DFT results

r²SCAN with HSE06 band edges run on double perovskite Sr₂CaWO₆ (space group P2₁/c, no. 14), Ca_{Sr}, in the growth regime where the defect forms most readily (remark: further charges may be stable) finished: defect formation energy E^f for a mid-gap Fermi level = 0.17 eV
r²SCAN with HSE06 band edges run on SrGa₂Ge₂O₈ (space group P2₁/c, no. 14), La_{Sr}, in the growth regime where the defect forms most readily (remark: further charges may be stable) finished: defect formation energy E^f for a mid-gap Fermi level = -0.65 eV
r²SCAN with HSE06 band edges run on Mg₂InSbN₄ (space group Pmn2₁, no. 31), Mg_{In}, at the chemical potentials of the host's decomposition phases finished: defect formation energy E^f for a mid-gap Fermi level = 0.96 eV
r²SCAN+rVV10 with HSE06 band edges run on alphaII-VO(PO₄), F_{O}, 8g (0.05, 0.73, 0.78), in the defect's most favourable growth limit (remark: further charges may be stable) finished: defect formation energy E^f for a mid-gap Fermi level = 0.11 eV
r²SCAN+rVV10 with HSE06 band edges run on α-PbO (space group P4/nmm), Tb on Pb's site, in the growth that favours it most (remark: further charges may be stable) finished: defect formation energy E^f for a mid-gap Fermi level = 1.62 eV
r²SCAN with HSE06 band edges run on T2-MgAl₂C₂, V_{C}, in the growth regime where the defect forms most readily finished: defect formation energy E^f for a mid-gap Fermi level = 2.18 eV
r²SCAN with HSE06 band edges run on SrGe₂P₂ (space group P4₂mc, no. 105), V_{Ge}, 4e site at (0.33, 0.5, 0.37), most favorable growth conditions for the defect (remark: further charges may be stable) finished: defect formation energy E^f for a mid-gap Fermi level = 1.27 eV
r²SCAN with HSE06 band edges run on BeSiAsP (space group Cc, no. 9), P_{As}, in the growth regime where the defect forms most readily finished: defect formation energy E^f for a mid-gap Fermi level = -0.03 eV